When COOH adsorbed on Ir(111) is calculated with RPBE//rev-vdW-DF2 (remark: the same calculation in rev-vdW-DF2 missed its lab check), the formation energy w.r.t. H<sub>2</sub>O(g) + CH<sub>4</sub>(g) + H<sub>2</sub>(g) is 1.90 eV. When HCO on the (110) surface of molybdenum precovered with 10.7 oxygen atoms per nm² (in-plane cell area 1.12 nm²) is calculated with optB88-vdW//rev-vdW-DF2 (remark: the same calculation in rev-vdW-DF2 missed its lab check on clean surfaces; the layer has a lower arrangement that the search missed), the formation energy w.r.t. CH<sub>4</sub>(g) + H<sub>2</sub>O(g) + H<sub>2</sub>(g) is 0.67 eV and the ΔE<sub>ads</sub> relative to the clean surface (positive = weaker adsorption) is 0.51 eV.